Computed values

r2SCAN meta-GGA predicts that Rh3Pt [Pm-3m] has an EPC constant λ of 0.446 and an electronic mean free path at T = 300 K of 6.223 nm.
DFT (PBEsol) gives B2 Co2 La1 [Fddd] (cell parameters taken from YCo2B2) an EPC constant λ of 0.320 and an electronic mean free path at T = 300 K of 6.182 nm.
r2SCAN meta-GGA predicts that Al5 Mo3 [Cmmm] has an EPC constant λ of 0.566 and an electronic mean free path at T = 300 K of 3.339 nm.
DFT (PBEsol) predicts that nickel(II) telluride [Cmcm] has an EPC constant λ of 0.271 and an electronic mean free path at T = 300 K of 9.806 nm.
r2SCAN meta-GGA gives ordered Ba0.5Ca0.5 [Pmmn] (remark: doubtful) an EPC constant λ of 0.333 and an electronic mean free path at T = 300 K of 4.632 nm.
r2SCAN meta-GGA predicts that CuHf3N4 [Pm-3m] has an EPC constant λ of 0.421 and an electronic mean free path at T = 300 K of 6.644 nm.
r2SCAN meta-GGA predicts that Mo3 Ta1 W2 [P2/m] (cell parameters taken from Ti2TaMo3) has an EPC constant λ of 0.266 and an electronic mean free path at T = 300 K of 18.36 nm.
DFT (PBEsol) gives Cd5 Cu1 [Pmmm] (cell parameters taken from Ag5Cu) an EPC constant λ of 0.254 and an electronic mean free path at T = 300 K of 24.92 nm.